DFT results

[AM05] Al1 Bi1 Li1 O6 Sc1 (space group R3), -3% uniaxial strain along [1-100]: V/N = 11.0 Å³ per atom
[r2SCAN] Mg2 S3 Te1 Zn2 (space group Amm2), at 4 GPa: computed E_gap = 1.64 eV
[HISS] La1 Rh2 Zn3 (space group P6/mmm), +2% uniaxial strain along [1-100], other dimensions held: density of states N(E) averaged over approximately E_F ± 0.2 eV = 0.476 states/eV per atom, ΔE vs. the undeformed cell = 2.837 meV/atom, uniaxial stress (+ tensile, − compressive) = 2.639 GPa
[AM05] Ba3 Ga2 O6 (space group I4/mmm): computed E_gap = 0.94 eV
[r2SCAN] As1 Cu3 Te4 (space group I-42m), -1% uniaxial strain along [100] (remark: without LO-TO splitting): highest Γ-point phonon frequency = 193 cm-1
[r2SCAN] Cd1 Cr1 F6 In1 (space group P312): max. atomic spin moment m_s = 2.561 μ_B
[LAK] Fe2 Li3 Nb3 Os1 Sn3 (space group Imm2) (remark: doubtful): average electron effective mass = 0.45 m_0
[LDA] Cl1 Cs1 F6 (space group R-3m) (remark: doubtful): hole effective mass (harmonic mean over directions) = 4.898 m_0
[r²SCAN+D4] F6 In1 La1 (space group Fm-3m), +2% biaxial strain in the (001) plane (remark: without LO-TO splitting): highest Γ-point phonon frequency = 564 cm-1
[SOGGA11] Al6 As1 P5 (space group P-4m2), -0.8% uniaxial strain along [001]: ΔE vs. the undeformed cell = 0.296 meV/atom, uniaxial stress (+ tensile, − compressive) = -0.540 GPa
[B3LYP] Al1 B1 P2 (space group R3m), +1.2% shear strain between [1-100] and [0001]: computed E_gap = 1.86 eV
[r²SCAN+rVV10] SrPdAs (space group Cmcm): computed E_gap = 0.00 eV
[HSE12s] Si1 Y1 (space group P2_1/m): density of states N(E) averaged over approximately E_F ± 0.4 eV = 0.436 states/eV per atom, maximum zone-centre phonon frequency ω_max of the modelled cell = 350.5 cm-1
[MS2] Br1 Te1 Y1 (space group P4/nmm): average electron effective mass = 0.40 m_0
[HSE06] Al1 Ga1 In2 O6 (space group P-6m2), at 20 GPa: computed E_gap = 4.22 eV
[PBEsol] Al2 Ga1 P3 (space group Imm2): directionally averaged long-wavelength refractive index = 3.006
[revTPSS] Al1 Na1 O2 (space group I-42d): computed smallest direct gap = 4.375 eV
[r2SCAN] Cs1 K1 Li2 S4 Sn2 (space group Cm): V/N = 28.1 Å³ per atom
[GAM] Pd2Te2I3Br (space group Pm) (remark: doubtful: it includes the strain energy of another functional's geometry): formation energy from the elements = -0.22 eV atom⁻¹
[HSE06] Ba2BiSbO6 (space group R-3) (remark: without LO-TO splitting): highest Γ-point phonon frequency = 701 cm-1
[SOGGA] Pd1 S2 Ta1 (space group R-3m): V/N = 16.9 Å³ per atom
[r2SCAN] Li2 N2 Ti1 (space group P-3m1), +2.4% uniaxial strain along [1-100] (remark: without LO-TO splitting): highest Γ-point phonon frequency = 688 cm-1
[r2SCAN] Ga1 Ge1 Si2 (space group Cm): electron-phonon coupling parameter = 0.644, electronic mean free path at T = 300 K = 6.281 nm
[r2SCAN] Al1 Ca2 F8 (space group C2/m): lowest zone-center optical phonon frequency (negative if imaginary) = 100.8 cm-1
[SCAN] C1 Ge7 (space group Pm) (remark: doubtful: it includes the strain energy of another functional's geometry): formation energy from the elements = 0.31 eV atom⁻¹
[r2SCAN] S1 Se3 Te2 Y4 (space group C2): average electron effective mass = 0.41 m_0
[rVV10] Bi1 Cu1 In2 Sn1 (space group P3m1), on the lattice of AuIn2SnBi: computed E_gap = 0.00 eV
[HSE06] CrAg8 (space group I4/mmm): net magnetization = 0.51 Bohr magnetons per atom
[LDA] CdZn3Se3Te (space group R3m): formation energy from the elements = -0.56 eV atom⁻¹
[HSE06] Cu7 Si1 (space group Fm-3m), +0.5% uniaxial strain along [110] (remark: without LO-TO splitting): highest Γ-point phonon frequency = 269 cm-1
[vdW-DF-C09] HfTiSe2Te2 (space group Pm), +0.5% biaxial strain in the (100) plane: density of states N(E) averaged over approximately E_F ± 0.2 eV = 0.316 states/eV per atom, ΔE vs. the undeformed cell = 0.335 meV/atom, mean in-plane stress (negative in compression) = 0.496 GPa
[r2SCAN] B2 Co2 Y1 (space group Fddd): ρ(300 K) = 35.3 μΩ-cm